Within r2SCAN on HSE06 geometries, the v_O defect in c-indium oxide (charge +1, spin 1/2, about C1 symmetry, nucleus: In with 6 O at 2.17 to 2.28 Å, 3.36 Å from the atom with the most spin) (remark: probably depends on the cell's size) is found to have a quadrupole coupling eQVzz/h of ¹¹⁵In of 165 MHz and a net spin on the atom (in its Voronoi cell) of 0.007 electrons.